We ran hybrid DFT (HSE06) on gallium substituting for zinc in monoclinic Al3Zn in C2/m, #12 (1 in every 9 substituted) and found that its density of states within about 0.4 eV of the Fermi level is 0.330 states/eV per atom. We ran r2SCAN+SOC on a neutral zinc-on-magnesium antisite defect (next to 3 Ir, 1 Mg and 12 Zn) in trigonal Zn8IrMg3 in P3m1, #156 (36-atom host supercell) and found that its density of states within about 0.4 eV of the Fermi level is 0.252 states/eV per atom. We ran rev-vdW-DF2 on a neutral Zr vacancy in ZrTaSi in P4/nmm (24-atom cell) and found that its density of states within about 0.4 eV of the Fermi level is 0.598 states/eV per atom. When a neutral carbon monovacancy (site 1 of 2) in monoclinic Zr8C3N4 in C2/m, #12 (30-atom host supercell) is calculated with r2SCAN+SOC, the density of states within about 0.4 eV of the Fermi level is 0.293 states/eV per atom. When aluminum substituting for zinc in hexagonal Zn3Rh2Y in P6/mmm, #191 (1 in every 18 substituted) is calculated with hybrid DFT (HSE06), the density of states within about 0.4 eV of the Fermi level is 0.405 states/eV per atom. When a neutral indium monovacancy (site 1 of 3) in monoclinic In3NAsSb in Cm, #8 (36-atom host supercell) is calculated with DFT (PBEsol), the density of states within about 0.4 eV of the Fermi level is 0.147 states/eV per atom. We ran DFT (r2SCAN) on zirconium substituting for tantalum in triclinic V2Ta2C3 in P-1, #2 (1 in every 10 substituted) and found that its density of states within about 0.4 eV of the Fermi level is 0.477 states/eV per atom. We ran BEEF-vdW on a neutral lanthanum monovacancy in tetragonal Ga4Pt3IrLa2 in P-4m2, #115 (30-atom host supercell) and found that its density of states within about 0.4 eV of the Fermi level is 0.562 states/eV per atom. When monoclinic PdTa2Se6 in C2/m, #12 is calculated with r2SCAN+D3(BJ)-ATM, the density of states within about 0.4 eV of the Fermi level is 0.150 states/eV per atom. We ran DFT (PBEsol) on monoclinic W2Ta5Ti5 in C2/m, #12 and found that its density of states within about 0.4 eV of the Fermi level is 1.364 states/eV per atom. When triclinic Pd3Zr2Te10 in P-1, #2 is calculated with rVV10 (remark: doubtful: the average over energy may be far from the value at the Fermi level itself, and can even change the other way), the density of states within about 0.4 eV of the Fermi level is 0.497 states/eV per atom. We ran hybrid DFT (HSE06) on rhombohedral Co5Fe3Mn3Si5 in R3m, #160 and found that its density of states within about 0.4 eV of the Fermi level is 0.226 states/eV per atom, its spin polarisation near the Fermi level is 31.30 % and its largest spin moment on one atom is 3.476 μB. When TaVPd6 in P4/mmm is calculated with DFT (PBEsol), the density of states within about 0.4 eV of the Fermi level is 0.747 states/eV per atom and the largest spin moment on one atom is 1.987 μB. We ran r2SCAN+D3(BJ)-ATM on zirconium substituting for scandium in monoclinic Cu2ScO4 in C2/c, #15 (1 in every 4 substituted) (remark: doubtful: the cells may differ in a second way, such as a distortion that only some of them made, so their differences needn't come from the stated change) and found that its density of states within about 0.4 eV of the Fermi level is 0.235 states/eV per atom. When phosphorus substituting for arsenic in tetragonal Cu6BaAs2 in P4/mmm, #123 (1 in every 8 substituted) is calculated with DFT (PBEsol), the density of states within about 0.4 eV of the Fermi level is 0.300 states/eV per atom. We ran DFT (PBEsol) on a neutral niobium-on-molybdenum antisite defect (site 3 of 3) in monoclinic PtMo5Nb6 in C2/m, #12 (24-atom host supercell) and found that its density of states within about 0.4 eV of the Fermi level is 0.617 states/eV per atom.